| Compound | Symmetry | experiment | Theory | Result |
|---|---|---|---|---|
| rhombohedral Ca2LaNi2Pt7 | R-3m | - | r²SCAN | bulk modulus B0 158 GPa |
| triclinic LiNpSn2Cl8 | P-1 | - | r2SCAN+U | n(Cl 3p) per atom summed over filled states 5.5; DOS-weighted average of E − E_VBM over occupied Cl 3p states -3.10 eV |
| tetragonal Sc4ZrNi5 | P4/mmm | - | r²SCAN | cell volume per atom 15.8 Å³ per atom |
| orthorhombic Er3Ru2Ge3 | Cmcm | - | r²SCAN | ρλ along the worst axis 50.0 ×10⁻¹⁶ Ω m² |
| tetragonal CsRb2TaPo4 | I-42m | - | r2SCAN+rVV10 | effective mass of electrons in the (001) plane 1.1 m0; effective electron mass in the c direction 0.63 m0 |
| Li2In2SiS6 | Cc | density 3.203 g/cm³ (monoclinic, calculated from X-ray cell) | r²SCAN | G-modulus 18.8 GPa; E 46.7 GPa; Poisson's ratio ν 0.24; density 3.13 g/cm³; incompressibility K 29.6 GPa; universal anisotropy 0.27 |
| scheelite-type HfGeO4 | - | - | r2SCAN shifted to the HSE06 gap | refractive index for 589 nm light polarised normal to the c axis 2.04; index of refraction for c-polarized light (589 nm) 1.99 |
| triclinic MgFeP2O7 | P-1 | - | r2SCAN+U | G-modulus 43.2 GPa; E 106 GPa; Poisson's ratio ν 0.22; density 3.32 g/cm³; incompressibility K 48.0 GPa; universal anisotropy 2.9 |
| tetragonal TaW4Mo5 | P4/mmm | - | r²SCAN | formation energy per atom -0.06 eV/atom |
| tetragonal Sr2Ni3CuSb4 | P-4m2 | - | r²SCAN | reflectivity (450 nm) 35 %; reflectivity (550 nm) 29 %; reflectivity (633 nm) 39 %; reflectivity (650 nm) 43 % |
| Y6RuPd5 | Cmmm | - | r²SCAN | lightness in the CIE L*a*b* color space 75; a* coordinate in CIELAB color space 2; b* 7; chroma C* 7 |
| monoclinic CaLa6Co3 | P21/m | - | r²SCAN | cell volume per atom 31.3 Å³ per atom |
| monoclinic Ag4Au3Zn | C2/m | - | r²SCAN | N(EF) with SOC 0.26 per eV per atom |
| tetragonal AgAu12Zn3 | P4/mmm | - | r²SCAN | imaginary part of the interband dielectric function at 0.5 eV 120; imaginary part of the interband dielectric function at 0.75 eV 38; imaginary part of the interband dielectric function at 1 eV 16; imaginary part of the interband dielectric function at 1.25 eV 8.9; imaginary part of the interband dielectric function at 1.5 eV 6.0; imaginary part of the interband dielectric function at 2 eV 3.5 |
| UO2(SeO4) | P21/c | - | r²SCAN | me* at 2° from the (100) plane normal 24 m0; electron effective mass along a direction 2° from [001] 46 m0 |
| monoclinic Li2SrCdCl6 | C2/c | - | r2SCAN+rVV10 | hole effective mass at 10° from the normal to the bc plane 2.3 m0; hole effective mass at 10 degrees from the crystallographic c direction 10 m0; b-axis hole mass mh,b 13 m0 |
| orthorhombic Ca3B2N4 | Immm | - | r²SCAN | density-of-states mass of conduction electrons 0.96 m0; effective density of states in the conduction band at 300 K 2.4e+19 per cm³; energy separation between the two lowest conduction bands 1.83 eV; mh* 1.1 m0; hole density-of-states effective mass 2.2 m0; effective DOS Nv (T = 300 K) 8e+19 per cm³ |
| triclinic C13H14N2O3 | P-1 | - | r2SCAN+rVV10 | n(N 2p) per atom summed over filled states 3.5; DOS-weighted average of E − E_VBM over occupied N 2p states -5.12 eV |
| tetragonal Ba3As2 | I-42d | - | r²SCAN | r2SCAN band gap without spin-orbit coupling 0.34 eV |
| monoclinic Sr2GaSn3 | Cm | - | r²SCAN | bare Drude plasma energy 2.79 eV; lowest bare plasma energy over all polarisations 1.25 eV; lowest bulk plasmon energy 12.10 eV; solar absorptance of an opaque sample 47 %; VLT (10 nm film) 20 %; energy width ΔE of the hyperbolic window 0.05 eV |
| YMn4Al8 | I4/mmm | - | r²SCAN | Vzz(Y) 2.00 ×10²¹ V/m²; electric field gradient asymmetry η at the yttrium nucleus 0.00; Vzz(Mn) -3.09 ×10²¹ V/m²; electric field gradient asymmetry η at the manganese nucleus 0.44; modulus of the manganese nuclear quadrupole coupling e²Qq/h 24.7 MHz; highest-frequency Mn NQR line 7.15 MHz |
| trigonal NaSrNpCl6 | P-31c | - | r2SCAN+U | net magnetization 0.17 T |
| tetragonal PrNi2Bi2 | P4/nmm | - | r²SCAN | n(Pr 5d) per atom summed over filled states 2.3; occupied Pr 5d band centre relative to EF -2.37 eV; n(Ni 3d) per atom summed over filled states 9.0; occupied Ni 3d band centre relative to EF -1.69 eV; n(Bi 6s) per atom summed over filled states 1.7; occupied Bi 6s band centre relative to EF -11.63 eV |
| monoclinic Cu2MgSiSe3S | Cm | - | r²SCAN | hole mass along the a-axis 0.91 m0; b-axis hole mass mh,b 1.0 m0; mh* (⊥ ab plane) 1.1 m0 |
| tetragonal HgCdTe2 | P-4m2 | - | r2SCAN+rVV10 | me* 0.04 m0 |
| Ba2Pt6GeSb | R-3m | - | r²SCAN | formation energy per atom -0.69 eV/atom |
| La6Zn2Al | Immm | - | r²SCAN | Bader partial charge averaged over La sites 0.71 e; Bader partial charge averaged over Zn sites -1.24 e; Bader partial charge averaged over Al sites -1.77 e |
| trigonal CsLiPtBr6 | P312 | - | r2SCAN+rVV10 | n(Cs 5p) per atom summed over filled states 6.0; DOS-weighted average of E − E_VBM over occupied Cs 5p states -6.99 eV; n(Pt 5d) per atom summed over filled states 8.2; DOS-weighted average of E − E_VBM over occupied Pt 5d states -3.29 eV; n(Br 4p) per atom summed over filled states 5.4; DOS-weighted average of E − E_VBM over occupied Br 4p states -1.47 eV |
| monoclinic V2Mo3Al | C2/m | - | r²SCAN | spectral position of the reflectivity minimum 410 nm; R at the reflectance dip 56 % |
| triclinic Cr(PO4)F | P-1 | - | HSE06 | computed band gap 1.52 eV |
| perovskite KMgH3 | - | - | r²SCAN | Bader partial charge averaged over K sites 0.78 e; Bader partial charge averaged over Mg sites 1.66 e; Bader partial charge averaged over H sites -0.81 e |
| Cu2C2N3H2Cl2 | Imma | - | r²SCAN | Vzz(C) -2.15 ×10²¹ V/m²; electric field gradient asymmetry η at the carbon nucleus 0.40; Vzz(H) 2.92 ×10²¹ V/m²; electric field gradient asymmetry η at the hydrogen nucleus 0.09; modulus of the hydrogen nuclear quadrupole coupling e²Qq/h 0.202 MHz; highest-frequency H NQR line 0.156 MHz |